We ran HSE06 on a near-interface V_O for SiO2 on polar 4H-SiC faces, model 3 (0.7 Å into the amorphous SiO2 from interface 1, the Si face, (0001), of 4H-SiC against SiO2, total charge 0, reaction: among the atoms of Si-Si + H2, a step that breaks H-H and forms Si-H and Si-H) (remark: one path at one site in one model; not checked against measurements) and found that its total-energy change from initial to final state is -2.03 eV.